DFT results

[r2SCAN ΔSCF on r2SCAN+rVV10 geometries] trimethylsilylated α-cristobalite SiO₂(101) (2.4 OSiMe3/nm², 2.4 OH/nm²), C atom (in a molecule with no bond to the surface; bonded to 3 C and Hf; one of 2 alike) of intact adsorbed Hf(MeCp)2Me(OMe), surface coverage 0.61 nm⁻² (remark: not checked against measurements; one of several forms of this termination): core-level C 1s binding-energy shift (relative to C bonded to 3 C and Hf in gaseous Hf(MeCp)2Me(OMe)) = -0.90 eV, initial-state part of the C 1s shift (relative to C bonded to 3 C and Hf in gaseous Hf(MeCp)2Me(OMe)) = -0.26 eV, final-state (screening) part of the C 1s shift (relative to C bonded to 3 C and Hf in gaseous Hf(MeCp)2Me(OMe)) = -0.64 eV